Calculated properties

- MnSiZr (P-62m): r2SCAN elastic shear modulus 88 GPa, Young's modulus 215 GPa